Simulation summary

HSE06-D3(BJ) on r²SCAN+rVV10 geometries gives MgBr2 stacked parallel on HfSe2 at the halfway registry between AbC AbC and AbC BcA (atomic planes listed from the bottom, A/B/C for anions, layers strained to share one in-plane unit cell) (remark: not checked against measurements; sensitive to the layer spacing, which this method didn't relax) a relative energy with respect to AbC AbC stacking of 22.93 meV per unit cell.
HSE06-D3(BJ) on r²SCAN+rVV10 geometries gives a van der Waals homobilayer of MgI2 (twist angle θ = 0°, AbC BcA stacking) (stacking written from the bottom layer up, anion sites capitalized) (remark: not checked against measurements; sensitive to the layer spacing, which this method didn't relax) a relative energy with respect to AbC AbC stacking of 3.71 meV per unit cell.
optB86b-vdW gives a parallel bilayer of MgBr2 in AbC BcA stacking (sites lettered from the bottom, anions in capitals) (remark: not checked against measurements; sensitive to the choice of valence shells) a relative energy with respect to AbC AbC stacking of 2.40 meV per unit cell and an interlayer separation measured between the facing planes of atoms of 3.270 Å.
r²SCAN+rVV10 predicts that an AbC CaB-derived PtSSe/SnS2 bilayer with the upper PtSSe layer translated by 7/12 of the long diagonal, Se-Pt-S from the bottom (stacking written bottom to top (capitals = anions), both layers on one strained lattice, AbC AbC at 1/3) (remark: not checked against measurements) has a relative energy with respect to AbC AbC stacking of 2.61 meV per unit cell, an interlayer separation measured between the facing planes of atoms of 3.161 Å and a ΔV (top vacuum − bottom vacuum) of -742.3 mV.
rev-vdW-DF2 predicts that the HfSe2/CdCl2 heterostructure (HfSe2 bottom, CdCl2 top), layers parallel, AbC CaB stacking (atomic planes listed from the bottom, A/B/C for anions, layers strained to share one in-plane unit cell) (remark: not checked against measurements; sensitive to the choice of valence shells) has a relative energy with respect to AbC AbC stacking of 64.22 meV per unit cell and an interlayer separation measured between the facing planes of atoms of 3.641 Å.
r²SCAN+rVV10 predicts that a ZrS2-supported SnSSe layer (S-Sn-Se bottom to top) in AbC BcA registry (atomic planes listed from the bottom, A/B/C for anions, layers strained to share one in-plane unit cell) (remark: not checked against measurements) has a relative energy with respect to AbC AbC stacking of 14.11 meV per unit cell, an interlayer separation measured between the facing planes of atoms of 3.103 Å, a ΔV (top vacuum − bottom vacuum) of 257.2 mV, an interlayer shear phonon frequency with the layers treated as rigid of 14.5 cm-1, an interlayer breathing mode of rigid layers of 33.2 cm-1 and an interlayer electron transfer (bottom to top) of 1.27 ×10¹² cm⁻².
DFT-LDA predicts that a bilayer of SnSSe (Se-Sn-S from the bottom) on PtSe2 in AbC BcA stacking (sites lettered from the bottom, anions in capitals, strained to a common lattice) (remark: not checked against measurements) has a relative energy with respect to AbC AbC stacking of -4.88 meV per unit cell, an interlayer separation measured between the facing planes of atoms of 2.739 Å, a ΔV (top vacuum − bottom vacuum) of -259.5 mV, an interlayer shear phonon frequency with the layers treated as rigid of 20.4 cm-1 and an interlayer breathing mode of rigid layers of 34.4 cm-1.
r²SCAN+rVV10 predicts that HfSSe (S-Hf-Se from the top) on HfSe2 halfway between AbC AbC and AbC BcA stacking (atomic planes listed from the bottom, A/B/C for anions, layers strained to share one in-plane unit cell) (remark: not checked against measurements) has a relative energy with respect to AbC AbC stacking of 25.37 meV per unit cell, an interlayer separation measured between the facing planes of atoms of 3.292 Å and a ΔV (top vacuum − bottom vacuum) of 68.8 mV.